Calculated properties

Task: estimate the DD-PBE0 + transition-state theory with r²SCAN prefactors result for interstitial hydrogen in amorphous indium gallium zinc oxide (In:Ga:Zn = 4:1:1) (174-atom model no. 6) (remark: a learned potential made the glass; the activation energy is too high, to judge by measurements).
Answer: activation energy for defect diffusion (charge +1, 100–400 °C) 1.68 eV and log D_0 (base 10, D_0 in cm²/s) from the Arrhenius relation D = D_0 exp(-E_a/kT), q = +1, 100 to 400 °C 0.1

Q: What does HISS + transition-state theory with r²SCAN prefactors give for interstitial H in amorphous InGaZnO4 (cooled at 270 K/ps) (168-atom sample no. 1) (remark: a learned potential made the glass; the activation energy is too high, to judge by measurements)?
A: The activation energy for defect diffusion (charge +1, 100–400 °C) is 1.47 eV and the log D_0 (base 10, D_0 in cm²/s) from the Arrhenius relation D = D_0 exp(-E_a/kT), q = +1, 100 to 400 °C is -0.9.

Task: estimate the r²SCAN + transition-state theory result for interstitial hydrogen in amorphous indium gallium zinc oxide (In:Ga:Zn = 1:2:1) (171-atom model no. 5) (remark: a learned potential made the glass; the activation energy is too high, to judge by measurements).
Answer: activation energy for defect diffusion (charge +1, 100–400 °C) 1.04 eV and log D_0 (base 10, D_0 in cm²/s) from the Arrhenius relation D = D_0 exp(-E_a/kT), q = +1, 100 to 400 °C -1.9

Q: What does HISS + transition-state theory with r²SCAN prefactors give for interstitial hydrogen in amorphous indium gallium zinc oxide (In:Ga:Zn = 3:1:1) (168-atom model no. 1) (remark: a learned potential made the glass; the activation energy is too high, to judge by measurements; the highest saddle's energy is only estimated)?
A: The activation energy for defect diffusion (charge +1, 100–400 °C) is 1.32 eV and the log D_0 (base 10, D_0 in cm²/s) from the Arrhenius relation D = D_0 exp(-E_a/kT), q = +1, 100 to 400 °C is -1.4.

Task: estimate the HISS + transition-state theory with r²SCAN prefactors result for hydrogen interstitial defect in a-In-Ga-O, In/Ga = 1/2 (180-atom model no. 2) (remark: a learned potential made the glass; the activation energy is too high, to judge by measurements).
Answer: activation energy for defect diffusion (charge +1, 100–400 °C) 1.45 eV and log D_0 (base 10, D_0 in cm²/s) from the Arrhenius relation D = D_0 exp(-E_a/kT), q = +1, 100 to 400 °C -0.6

Q: What does HISS + transition-state theory with r²SCAN prefactors give for O-vacancy defect in an a-Ga-Zn-O film composition of Ga:Zn = 5:1 (atomic) (averaged over samples) (remark: a learned potential made the glass; not checked against measurements)?
A: The activation energy for defect diffusion (charge +2, 100–400 °C) is 1.72 eV.

Q: What does HISS + transition-state theory with r²SCAN prefactors give for O-vacancy defect in an a-In-Ga-O film composition of In:Ga = 3:1 (atomic) (180-atom model no. 6) (remark: a learned potential made the glass; not checked against measurements; corrected for the glass's own relaxation)?
A: The activation energy for defect diffusion (charge +2, 100–400 °C) is 1.32 eV and the log D_0 (base 10, D_0 in cm²/s) from the Arrhenius relation D = D_0 exp(-E_a/kT), q = +2, 100 to 400 °C is -1.1.

Task: estimate the HSE06 + transition-state theory with r²SCAN prefactors result for an O vacancy in amorphous In-Zn oxide (In:Zn = 1:1) (162-atom sample no. 1) (remark: a learned potential made the glass; not checked against measurements; corrected for the glass's own relaxation).
Answer: activation energy for defect diffusion (charge +2, 100–400 °C) 1.09 eV and log D_0 (base 10, D_0 in cm²/s) from the Arrhenius relation D = D_0 exp(-E_a/kT), q = +2, 100 to 400 °C -1.6

Task: estimate the HSE06 + transition-state theory with r²SCAN prefactors result for oxygen vacancy in 5:1:3 amorphous In-Ga-Zn oxide (In:Ga:Zn cation ratio) (168-atom model no. 5) (remark: a learned potential made the glass; not checked against measurements).
Answer: activation energy for defect diffusion (charge +2, 100–400 °C) 1.40 eV and log D_0 (base 10, D_0 in cm²/s) from the Arrhenius relation D = D_0 exp(-E_a/kT), q = +2, 100 to 400 °C -1.1

Task: estimate the r²SCAN + transition-state theory result for O-vacancy defect in an a-In-Ga-O film composition of In:Ga = 2:1 (atomic) (180-atom model no. 3) (remark: a learned potential made the glass; not checked against measurements).
Answer: activation energy for defect diffusion (charge +2, 100–400 °C) 1.01 eV and log D_0 (base 10, D_0 in cm²/s) from the Arrhenius relation D = D_0 exp(-E_a/kT), q = +2, 100 to 400 °C -0.7

Task: estimate the r²SCAN + transition-state theory result for oxygen vacancy in 2:3:1 amorphous In-Ga-Zn oxide (In:Ga:Zn cation ratio) (174-atom model no. 2) (remark: a learned potential made the glass; not checked against measurements; corrected for the glass's own relaxation).
Answer: activation energy for defect diffusion (charge +2, 100–400 °C) 1.78 eV and log D_0 (base 10, D_0 in cm²/s) from the Arrhenius relation D = D_0 exp(-E_a/kT), q = +2, 100 to 400 °C -1.6

Task: estimate the HISS + transition-state theory with r²SCAN prefactors result for interstitial hydrogen in amorphous indium gallium zinc oxide (In:Ga:Zn = 1:3:6) (154-atom model no. 3) (remark: a learned potential made the glass; the activation energy is too high, to judge by measurements).
Answer: activation energy for defect diffusion (charge +1, 100–400 °C) 1.34 eV and log D_0 (base 10, D_0 in cm²/s) from the Arrhenius relation D = D_0 exp(-E_a/kT), q = +1, 100 to 400 °C -1.6

Task: estimate the HSE06 + transition-state theory with r²SCAN prefactors result for V_O defect in amorphous In₂O₃ (averaged over samples) (remark: a learned potential made the glass; not checked against measurements).
Answer: activation energy for defect diffusion (charge +2, 100–400 °C) 1.13 eV

Task: estimate the HSE06 (relaxed in HSE06) + transition-state theory with r²SCAN prefactors result for hydrogen interstitial defect in a-Ga-Zn-O, Ga/Zn = 1/2 (156-atom model no. 6) (remark: a learned potential made the glass; the activation energy is too high, to judge by measurements; a lower path may be missing).
Answer: activation energy for defect diffusion (charge +1, 100–400 °C) 1.24 eV and log D_0 (base 10, D_0 in cm²/s) from the Arrhenius relation D = D_0 exp(-E_a/kT), q = +1, 100 to 400 °C -0.5

Q: What does HSE06 + transition-state theory with r²SCAN prefactors give for interstitial H in amorphous In-Ga-Zn oxide (In:Ga:Zn = 10:1:1) (177-atom sample no. 2) (remark: a learned potential made the glass; the activation energy is too high, to judge by measurements)?
A: The activation energy for defect diffusion (charge +1, 100–400 °C) is 1.64 eV and the log D_0 (base 10, D_0 in cm²/s) from the Arrhenius relation D = D_0 exp(-E_a/kT), q = +1, 100 to 400 °C is 0.4.

Task: estimate the HISS + transition-state theory with r²SCAN prefactors result for interstitial H in amorphous In-Ga-Zn oxide (In:Ga:Zn = 1:1:4) (mean over samples) (remark: a learned potential made the glass; the activation energy is too high, to judge by measurements).
Answer: activation energy for defect diffusion (charge +1, 100–400 °C) 1.35 eV

Task: estimate the HSE06 (relaxed in HSE06) + transition-state theory with r²SCAN prefactors result for O-vacancy defect in an a-Ga-Zn-O film composition of Ga:Zn = 1:5 (atomic) (averaged over samples) (remark: a learned potential made the glass; not checked against measurements).
Answer: activation energy for defect diffusion (charge +2, 100–400 °C) 1.52 eV

Task: estimate the r²SCAN + transition-state theory result for interstitial hydrogen in amorphous indium gallium zinc oxide (In:Ga:Zn = 3:2:1) (174-atom model no. 6) (remark: a learned potential made the glass; the activation energy is too high, to judge by measurements).
Answer: activation energy for defect diffusion (charge +1, 100–400 °C) 1.01 eV and log D_0 (base 10, D_0 in cm²/s) from the Arrhenius relation D = D_0 exp(-E_a/kT), q = +1, 100 to 400 °C -1.9

Q: What does r²SCAN + transition-state theory give for interstitial H in amorphous In-Zn oxide (In:Zn = 1:3) (153-atom sample no. 5) (remark: a learned potential made the glass; the activation energy is too high, to judge by measurements)?
A: The activation energy for defect diffusion (charge +1, 100–400 °C) is 1.29 eV and the log D_0 (base 10, D_0 in cm²/s) from the Arrhenius relation D = D_0 exp(-E_a/kT), q = +1, 100 to 400 °C is -2.0.

Task: estimate the DD-PBE0 + transition-state theory with r²SCAN prefactors result for oxygen vacancy in 1:3:2 amorphous In-Ga-Zn oxide (In:Ga:Zn cation ratio) (averaged over samples) (remark: a learned potential made the glass; not checked against measurements).
Answer: activation energy for defect diffusion (charge +2, 100–400 °C) 1.63 eV

Task: estimate the HSE06 + transition-state theory with r²SCAN prefactors result for oxygen vacancy in 1:4:1 amorphous In-Ga-Zn oxide (In:Ga:Zn cation ratio) (174-atom model no. 7) (remark: a learned potential made the glass; not checked against measurements).
Answer: activation energy for defect diffusion (charge +2, 100–400 °C) 1.58 eV and log D_0 (base 10, D_0 in cm²/s) from the Arrhenius relation D = D_0 exp(-E_a/kT), q = +2, 100 to 400 °C -2.7

Task: estimate the HSE06 + transition-state theory with r²SCAN prefactors result for hydrogen interstitial defect in a-In-Zn-O, In/Zn = 2/1 (168-atom model no. 5) (remark: a learned potential made the glass; the activation energy is too high, to judge by measurements).
Answer: activation energy for defect diffusion (charge +1, 100–400 °C) 1.36 eV and log D_0 (base 10, D_0 in cm²/s) from the Arrhenius relation D = D_0 exp(-E_a/kT), q = +1, 100 to 400 °C -1.0

Task: estimate the DD-PBE0 + transition-state theory with r²SCAN prefactors result for interstitial hydrogen in amorphous indium gallium zinc oxide (In:Ga:Zn = 2:2:1) (168-atom model no. 8) (remark: a learned potential made the glass; the activation energy is too high, to judge by measurements).
Answer: activation energy for defect diffusion (charge +1, 100–400 °C) 1.32 eV and log D_0 (base 10, D_0 in cm²/s) from the Arrhenius relation D = D_0 exp(-E_a/kT), q = +1, 100 to 400 °C -0.7

Task: estimate the DD-PBE0 + transition-state theory with r²SCAN prefactors result for O-vacancy defect in an a-In-Zn-O film composition of In:Zn = 5:1 (atomic) (174-atom model no. 7) (remark: a learned potential made the glass; not checked against measurements; the highest saddle's energy is only estimated; corrected for the glass's own relaxation).
Answer: activation energy for defect diffusion (charge +2, 100–400 °C) 0.94 eV and log D_0 (base 10, D_0 in cm²/s) from the Arrhenius relation D = D_0 exp(-E_a/kT), q = +2, 100 to 400 °C -1.2